Q: What does r2SCAN+rVV10 give for BaCaMgAsP in Cmc21 (at 300 K)?
A: The lattice thermal conductivity is 2.7 W m-1 K-1, the isotope-pure lattice thermal conductivity (LTC) is 2.8 W m-1 K-1, the κph with boundary scattering for 100 nm grains is 1.9 W m-1 K-1, the lattice thermal diffusivity is 1.9 mm²/s, the heat capacity at constant volume (Cv) is 1.43 MJ/(m³ K) and the heat-capacity-weighted anharmonic phonon linewidth as a percentage of frequency is 1.5.